Simulation summary

orthorhombic Cu2ZnGeSe2S2 (Fmm2) | r²SCAN with spin–orbit coupling (remark: The undoped crystal's own electrons and holes change the coefficient by 10 μV/K or more up to 10¹⁸ per cm³ at 600 K and up to 10¹⁹ at 900 K, and the second set's often at heavier doping and lower temperature too. Those values, of which some even have their sign reversed, hang on the gap, and on giving electrons and holes the same relaxation time. r2SCAN usually makes a gap too narrow. HSE06 gives these bands a gap of 1.13 eV) | intrinsic S at T = 300 K (DOS scattering model): -653 μV K⁻¹ | intrinsic S at T = 600 K (DOS scattering model): -318 μV K⁻¹ | intrinsic S at T = 900 K (DOS scattering model): -209 μV K⁻¹
monoclinic Ir4Si5 (P2_1/m) | DFT-r2SCAN | mean on-site force constant Φii of Ir: 260 N/m | mean on-site force constant Φii of Si: 210 N/m
orthorhombic SrMg2Pt (Cmcm) | DFT-r2SCAN (remark: without LO-TO splitting) | highest phonon wavenumber at q = 0 (without LO–TO splitting): 273 cm-1
rhombohedral PbSnTe2 (R-3m), at 300 K | r²SCAN+rVV10 | Λ_median of heat-carrying phonons: 3.0 nm | median velocity of the phonons responsible for heat conduction: 1.5 km/s | thermal-conductivity-weighted median phonon lifetime: 2.2 ps
tetragonal CaRh2Si2 (I4/mmm), p-type carriers | r²SCAN with spin–orbit coupling (remark: The undoped crystal's own electrons and holes change the coefficient by 10 μV/K or more up to 10²¹ per cm³ at 300 K, up to 10²¹ at 600 K and up to 10²¹ at 900 K, and the second set's often at heavier doping and lower temperature too. Those values hang on the overlap, and on giving electrons and holes the same relaxation time. HSE06 gives these bands no gap) | S (600 K, doping 1e+18 cm⁻³): 0 μV K⁻¹ | S (600 K, doping 1e+19 cm⁻³): 0 μV K⁻¹ | S (600 K, doping 1e+20 cm⁻³): 0 μV K⁻¹ | S (600 K, doping 1e+21 cm⁻³): 0 μV K⁻¹
rhombohedral ZnSiF6 (R-3) | DFT-HSE06 | high-frequency dielectric constant: 2.04 | refractive index n: 1.43 | birefringence magnitude: 0.006 | electronic zero-frequency reflectivity R(0): 0.031 | clamped-ion polarisability: 5.45 Å³ per formula unit
rhombohedral Y6SbO12 (R-3) | DFT-r2SCAN | mean vibrational frequency: 320 cm-1 | Debye temperature from the first moment of the phonon density of states: 613 K | maximum phonon gap: 35 cm-1 | zero-point vibrational energy (ZPVE): 59.5 meV/atom | cv at 298 K: 0.450 J/g·K
FeSi-type OsSi (P2_13), at 600 K | DFT-r2SCAN | force from third-order IFCs as % of that from second-order IFCs at classical thermal displacements: 18 | percentage of the inverse lifetime of heat-carrying phonons due to four-phonon collisions: 10 | Wigner coherence term as a percentage of total κL: 2
4H-NbSe2 | r²SCAN+rVV10 | F_vib including zero-point energy at 50 K: 32 meV/atom | F_vib including zero-point energy at 100 K: 29 meV/atom | F_vib including zero-point energy at 200 K: 12 meV/atom | F_vib including zero-point energy at 298 K: -17 meV/atom | F_vib including zero-point energy at 600 K: -146 meV/atom | F_vib including zero-point energy at 1000 K: -376 meV/atom
Ca2N2S (C2/c) | r²SCAN and HSE06 | wavenumber of the most intense infrared band: 246 cm-1 | IIR of the strongest band: 609 km/mol | sum of IR intensities: 2090 km/mol | frequency of the highest polar LO mode: 442 cm-1
monoclinic Cu2CdSiTe2S2 (C2) | DFT-r2SCAN | wavenumber of the most intense infrared band: 464 cm-1 | IIR of the strongest band: 554 km/mol | sum of IR intensities: 1950 km/mol | frequency of the highest polar LO mode: 483 cm-1
orthorhombic Ba3Ti2O7 (Fmm2), p-type carriers | HSE06 with spin–orbit coupling | S (900 K, doping 1e+18 cm⁻³): 874 μV K⁻¹ | S (900 K, doping 1e+19 cm⁻³): 675 μV K⁻¹ | S (900 K, doping 1e+20 cm⁻³): 477 μV K⁻¹ | S (900 K, doping 1e+21 cm⁻³): 278 μV K⁻¹
rhombohedral AgBiSe2 (R-3m), holes | r²SCAN with spin–orbit coupling (remark: The undoped crystal's own electrons and holes change the coefficient by 10 μV/K or more up to 10¹⁸ per cm³ at 300 K, up to 10¹⁹ at 600 K and up to 10²⁰ at 900 K, and the second set's often at heavier doping and lower temperature too. Those values hang on the gap, and on giving electrons and holes the same relaxation time. r2SCAN usually makes a gap too narrow. HSE06 gives these bands a gap of 0.38 eV) | S (900 K, doping 1e+18 cm⁻³): 123 μV K⁻¹ | S (900 K, doping 1e+19 cm⁻³): 160 μV K⁻¹ | S (900 K, doping 1e+20 cm⁻³): 284 μV K⁻¹ | S (900 K, doping 1e+21 cm⁻³): 149 μV K⁻¹
rhombohedral CoGeF6 (R-3) | r²SCAN+U | max. phonon frequency: 689 cm-1 | highest longitudinal-optic mode frequency at the Brillouin zone centre: 686 cm-1 | mean vibrational frequency: 320 cm-1 | Debye temperature from the first moment of the phonon density of states: 614 K | maximum phonon gap: 48 cm-1 | zero-point vibrational energy (ZPVE): 59.5 meV/atom
rhombohedral NaTbS2 (R-3m), at 600 K | DFT-r2SCAN | lattice thermal conductivity κL: 1.9 W/m-K | κ_lat without phonon-isotope scattering: 1.9 W/m-K | lattice thermal conductivity of a polycrystal with 100 nm grains: 1.6 W/m-K | lattice heat diffusivity: 1.1 mm²/s | constant-volume heat capacity: 1.78 MJ/(m³ K) | heat-capacity-weighted anharmonic phonon linewidth as a percentage of frequency: 5.3
Ba3In2O5Te (P4/mmm), holes | HSE06 with spin–orbit coupling | S (900 K, doping 1e+18 cm⁻³): -126 μV K⁻¹ | S (900 K, doping 1e+19 cm⁻³): 209 μV K⁻¹ | S (900 K, doping 1e+20 cm⁻³): 265 μV K⁻¹ | S (900 K, doping 1e+21 cm⁻³): 127 μV K⁻¹
monoclinic PdRhSe4 (P2/m) | DFT-r2SCAN | ρ(300 K): 25.0 uOhm cm
CuInGeSe4 (I-4), electrons | HSE06 with spin–orbit coupling | S (300 K, doping 1e+18 cm⁻³): -275 μV K⁻¹ | S (300 K, doping 1e+19 cm⁻³): -109 μV K⁻¹ | S (300 K, doping 1e+20 cm⁻³): -41 μV K⁻¹
hexagonal Sr3BiN (P6_3/mmc) | r²SCAN+rVV10 | rms atomic displacement of strontium per Cartesian direction at 298 K: 0.116 Å | rms atomic displacement of bismuth per Cartesian direction at 298 K: 0.117 Å | rms atomic displacement of nitrogen per Cartesian direction at 298 K: 0.105 Å
cubic Sr2Ir (Fm-3m) | DFT-r2SCAN | r.m.s. band velocity at the Fermi level: 0.37 ×10⁶ m/s | logarithmic average phonon frequency ω_log: 7.7 meV | Allen–Dynes root-mean-square phonon frequency ω2: 9.6 meV | EPC constant λ × second moment of the phonon energy ⟨ω²⟩: 41 meV² | energy below which phonons contribute 50% of the EPC constant λ: 7.6 meV | maximum phonon energy: 20 meV
trigonal Li3LaAs2 (P-3m1), at 600 K | DFT-r2SCAN | phonon frequency below which 50% of the heat is carried for a grain size of 100 nm: 61 cm-1 | phonon frequency below which 90% of the heat is carried for a grain size of 100 nm: 134 cm-1
Tl2Au2P2Se6 (C2/m) | r²SCAN with spin–orbit coupling (remark: The undoped crystal's own electrons and holes change the coefficient by 10 μV/K or more up to 10¹⁸ per cm³ at 900 K, and the second set's often at heavier doping and lower temperature too. Those values hang on the gap, and on giving electrons and holes the same relaxation time. r2SCAN usually makes a gap too narrow. HSE06 gives these bands a gap of 1.55 eV) | Seebeck coefficient S of the undoped material at 600 K: -492 μV K⁻¹ | Seebeck coefficient S of the undoped material at 900 K: -361 μV K⁻¹
trirutile ZnTa2O6, Zn 2p level, reference: zinc, in space group 194 | DFT-r2SCAN | binding energy EB (E_VBM = 0): 1019.50 eV | shift in binding energy: -2.30 eV | initial-state core-level shift: -4.36 eV | screening contribution to the core-level shift: 2.06 eV
monoclinic SnTaNbO6 (Cm), conduction electrons | r²SCAN with spin–orbit coupling | S (300 K, doping 1e+18 cm⁻³): -559 μV K⁻¹ | S (300 K, doping 1e+19 cm⁻³): -362 μV K⁻¹ | S (300 K, doping 1e+20 cm⁻³): -177 μV K⁻¹ | S (300 K, doping 1e+21 cm⁻³): -56 μV K⁻¹